Formula	Space group	Functional	Remark	Average electron effective mass [m_0]
SnGe3Se2Te2	Cm	DFT-PBEsol	doubtful	0.36
tetragonal ordered Ba2Hf0.5Zr0.5PbO6	I4/mmm	DFT-PBEsol	-	0.20
monoclinic ordered W0.5Mo0.5S1.5Se0.5	Cm	PBE+D3(BJ)	doubtful	0.58
monoclinic SnSi5C6	Pm	GFN1-xTB (tight binding)	-	0.42